{"formula": "B0.946Al0.054N", "sg": "P63/mmc", "case": "random alloy", "xc": "r2SCAN+rVV10", "remark": "The cell didn't keep the structure that is given, since its atoms moved up to 1.0 Å from their sites, so its values are those of a distorted form", "mixing energy [meV/atom]": 61.5, "interaction parameter [eV per shared site]": 2.425, "density [g/cm³]": 2.37, "volume above Vegard's law [%]": 0.4}
{"formula": "Ca₀.₇₅Y₀.₂₅PtGe₂", "sg": "Immm, orthorhombic", "case": "random substitutional alloy", "xc": "r2SCAN meta-GGA", "mixing energy [meV/atom]": -1.9, "interaction parameter [eV per shared site]": -0.041, "density [g/cm³]": 8.32, "volume above Vegard's law [%]": 0.0}
{"formula": "GaAs₀.₆₂₅P₀.₃₇₅", "sg": "P6₃mc, hexagonal", "case": "random substitutional alloy", "xc": "r2SCAN meta-GGA", "mixing energy [meV/atom]": 5.6, "interaction parameter [eV per shared site]": 0.048, "density [g/cm³]": 4.89, "volume above Vegard's law [%]": -0.1}
{"formula": "Sr₀.₅Ba₀.₅Cu₂O₂", "sg": "I4₁/amd, tetragonal", "case": "random substitutional alloy", "xc": "r2SCAN meta-GGA", "mixing energy [meV/atom]": 2.4, "interaction parameter [eV per shared site]": 0.049, "density [g/cm³]": 5.81, "volume above Vegard's law [%]": 0.0}
{"formula": "GaTe0.75S0.25", "sg": "P63/mmc", "case": "random alloy", "xc": "r2SCAN+rVV10", "mixing energy [meV/atom]": 23.9, "interaction parameter [eV per shared site]": 0.255, "density [g/cm³]": 5.05, "volume above Vegard's law [%]": 1.7}
{"formula": "Gd₁.₇₅Sc₀.₂₅O₃", "sg": "Ia3̄, cubic", "case": "random substitutional alloy", "xc": "r2SCAN meta-GGA", "mixing energy [meV/atom]": 18.1, "interaction parameter [eV per shared site]": 0.413, "net spin moment [μB/atom]": 0.00, "density [g/cm³]": 7.29, "volume above Vegard's law [%]": 0.0}
{"formula": "Ba0.7Sr1.3CuO3", "sg": "Immm", "case": "random alloy", "xc": "r2SCAN meta-GGA", "mixing energy [meV/atom]": 16.6, "interaction parameter [eV per shared site]": 0.219, "net spin moment [μB/atom]": 0.00, "density [g/cm³]": 5.79, "volume above Vegard's law [%]": 0.3}
{"formula": "Cr₀.₁₂₅Si₀.₈₇₅Se₂", "sg": "P2₁/c, monoclinic", "case": "random substitutional alloy", "xc": "r2SCAN+rVV10", "mixing energy [meV/atom]": 7.9, "interaction parameter [eV per shared site]": 0.217, "net spin moment [μB/atom]": 0.08, "density [g/cm³]": 3.87, "volume above Vegard's law [%]": 0.1}
{"formula": "MnCoSi0.75Ge0.25", "sg": "Pnma", "case": "random alloy", "xc": "r2SCAN meta-GGA", "mixing energy [meV/atom]": 1.6, "interaction parameter [eV per shared site]": 0.026, "net spin moment [μB/atom]": 1.33, "density [g/cm³]": 6.92, "volume above Vegard's law [%]": 0.0}
{"formula": "Pb0.371Ge0.629Te", "sg": "Fm-3m", "case": "random alloy", "xc": "r2SCAN+rVV10", "remark": "The cell didn't keep the structure that is given, since the atoms of one kind of site moved 0.16 Å together, so its values are those of a distorted form", "mixing energy [meV/atom]": 15.7, "interaction parameter [eV per shared site]": 0.135, "density [g/cm³]": 6.87, "volume above Vegard's law [%]": 4.2}
{"formula": "Ta₀.₅Nb₀.₅Al₃", "sg": "I4/mmm, tetragonal", "case": "random substitutional alloy", "xc": "r2SCAN meta-GGA", "mixing energy [meV/atom]": -0.8, "interaction parameter [eV per shared site]": -0.013, "density [g/cm³]": 5.76, "volume above Vegard's law [%]": 0.0}
{"formula": "Ni₃Si₀.₅Sn₀.₅", "sg": "Pm3̄m, cubic", "case": "random substitutional alloy", "xc": "r2SCAN meta-GGA", "mixing energy [meV/atom]": 25.1, "interaction parameter [eV per shared site]": 0.401, "density [g/cm³]": 9.02, "volume above Vegard's law [%]": 0.5}